Simulation summary

ZnTe (F-43m), Pd on Zn's site
functional: DD-RSH-CAM
distance between Pd and its nearest neighbor Te in the -2 charge state: 2.57 angstrom
Pd dopant offset from the lattice site at q = -2: 0.01 angstrom